Computed values

Task: estimate the WC result for Zr5Ru4Cu (P4/mmm) (remark: doubtful: it includes the strain energy of another functional's geometry).
Answer: ΔH_f -0.55 eV atom⁻¹

Task: estimate the PET-OMAD-S (machine-learned potential) result for Ag2HgSiSe3Te (No. 8).
Answer: ΔH_f -0.18 eV atom⁻¹

Q: What does DFT (r2SCAN) give for LaZnAl (C2/m)?
A: The ΔH_f is -0.48 eV atom⁻¹.

Q: What does hybrid DFT (HSE06) give for Ca4Zn2Cd2AsP3 (No. 6)?
A: The ΔH_f is -0.78 eV atom⁻¹.

Task: estimate the DFT (LDA) result for MgHgZnCdS4 (No. 8) (remark: doubtful: it includes the strain energy of another functional's geometry).
Answer: ΔH_f -0.82 eV atom⁻¹

Task: estimate the hybrid DFT (HSE06) result for Pd2Au3Sn2 (No. 12) (remark: doubtful: it includes the strain energy of another functional's geometry).
Answer: ΔH_f -0.32 eV atom⁻¹

Task: estimate the hybrid DFT (HSE06) result for Y3Ga2Sn2 (No. 12).
Answer: ΔH_f -0.79 eV atom⁻¹

Task: estimate the DFT (r2SCAN) result for In6Ga2Bi (No. 12) (remark: doubtful: it includes the strain energy of another functional's geometry).
Answer: ΔH_f 0.08 eV atom⁻¹

Q: What does DFT (PBEsol) give for SrMn2F6 (No. 162)?
A: The ΔH_f is -2.79 eV atom⁻¹.

Q: What does DFT (PBEsol) give for Cs2SnZn2Te4 (No. 12)?
A: The ΔH_f is -0.64 eV atom⁻¹.

Task: estimate the SCAN+rVV10 result for ZrNbCGe (P-3m1) (remark: doubtful: it includes the strain energy of another functional's geometry).
Answer: ΔH_f -0.79 eV atom⁻¹

Q: What does DFT (PBEsol) give for Hf4Pd2AgAu5 (No. 107)?
A: The ΔH_f is -0.68 eV atom⁻¹.

Q: What does WC give for GaAl2AsSb2 (Cm) (remark: doubtful: it includes the strain energy of another functional's geometry)?
A: The ΔH_f is -0.21 eV atom⁻¹.

Task: estimate the hybrid DFT (HSE06) result for CuBiSe2 (No. 62).
Answer: ΔH_f -0.33 eV atom⁻¹
When CuBiSe2 (phase not stated) is measured, the formation enthalpy is -105.9 kJ/mol (298 K, EMF).

Task: estimate the hybrid DFT (HSE06) result for Hf2SiGeO8 (I-4m2).
Answer: ΔH_f -3.07 eV atom⁻¹

Task: estimate the DFT (PBEsol) result for Ti6CoNi5 (No. 12).
Answer: ΔH_f -0.38 eV atom⁻¹

Task: estimate the PET-OMAD-S (machine-learned potential) result for La4AsPTe2 (No. 25).
Answer: ΔH_f -1.47 eV atom⁻¹

Task: estimate the BEEF-vdW result for HfFeNiSi2 (I-4m2) (remark: doubtful: it includes the strain energy of another functional's geometry).
Answer: ΔH_f -0.63 eV atom⁻¹

Q: What does r²SCAN-L give for BaSr4Zn (P4/mmm) (remark: doubtful: it includes the strain energy of another functional's geometry)?
A: The ΔH_f is -0.04 eV atom⁻¹.

Q: What does DFT (PBEsol) give for InGa2AlP4 (P3m1)?
A: The ΔH_f is -0.37 eV atom⁻¹.

Task: estimate the DFT (PBEsol) result for Cr2InCl6 (No. 162).
Answer: ΔH_f -1.00 eV atom⁻¹

Task: estimate the hybrid DFT (HSE06) result for Ba3In2Bi2Sb2 (No. 8) (remark: doubtful: it includes the strain energy of another functional's geometry).
Answer: ΔH_f -0.82 eV atom⁻¹

Q: What does DFT (r2SCAN) give for Sc5Ag4Zn (No. 123)?
A: The ΔH_f is -0.31 eV atom⁻¹.

Q: What does PET-MAD-S 1.6 (machine-learned potential) give for Fr2MgS2 (No. 72)?
A: The ΔH_f is -1.44 eV atom⁻¹.

Q: What does DFT (PBEsol) give for Sr2Ag3ZnAl4 (No. 115)?
A: The ΔH_f is -0.27 eV atom⁻¹.

Task: estimate the r²SCAN+SOC result for Y3Ge2 (No. 127) (remark: doubtful: it includes the strain energy of another functional's geometry).
Answer: ΔH_f -0.91 eV atom⁻¹

Q: What does SevenNet-l3i5+D3(BJ) (machine-learned potential) give for KZrSe2F (No. 11)?
A: The ΔH_f is -1.99 eV atom⁻¹.

Task: estimate the DFT (PBEsol) result for Pb3CdS2Se2 (No. 166).
Answer: ΔH_f -0.53 eV atom⁻¹

Q: What does DFT (PBEsol) give for Hf3ZrMn2GaSb2 (No. 38) (remark: not the ground state)?
A: The ΔH_f is -0.17 eV atom⁻¹.

Task: estimate the PET-MAD-S 1.6 (machine-learned potential) result for Ag2TeI4 (No. 87).
Answer: ΔH_f -0.35 eV atom⁻¹

Task: estimate the DFT (r2SCAN) result for Cs2K2CdAs2 (No. 166).
Answer: ΔH_f -0.55 eV atom⁻¹

Q: What does MACE-MPA-0 (machine-learned potential) give for Zr6NO2 (No. 58)?
A: The ΔH_f is -1.64 eV atom⁻¹.